First-principles data

- Ru(0001)-(2×2)-O (0.25 ML, hcp sites) after adsorption of 7.9 Cl/nm², removal of one surface atom as RuCl(g), 1.01 nm² slab cell: RPBE//r²SCAN+rVV10 (remark: not checked against measurements; an upper bound) removal energy (at the easiest site found, with any ligands taken from the surface) 4.80 eV
- hydroxylated α-cristobalite SiO2(101) with 4.9 single silanols per nm², after adsorption of 4.9 HF per nm², removal of one surface atom as H2O(g), 1.63 nm² slab cell: HSE06//r²SCAN+rVV10 (remark: not checked against measurements; an upper bound) removal energy (at the easiest site found, with any ligands taken from the surface) 0.58 eV
- silicon (111) surface, fully hydrogen-terminated with one H per top Si atom, after adsorbing 1.7 HCl per nm², removal of one surface atom as SiH2(g), 1.15 nm² slab cell: r²SCAN+rVV10 (remark: not checked against measurements; a rebuilt layer, which a real surface needn't reach; an upper bound) removal energy (at the easiest site found, with any ligands taken from the surface) 4.55 eV
- initially bare α-Al2O3(0001), after replacing 7.3 O per nm² by 2 Cl each, removal of one surface atom as AlCl3(g), 1.37 nm² cell: RPBE//r²SCAN+rVV10 (remark: not checked against measurements; a rebuilt layer, which a real surface needn't reach; an upper bound) removal energy (at the easiest site found, with any ligands taken from the surface) 0.11 eV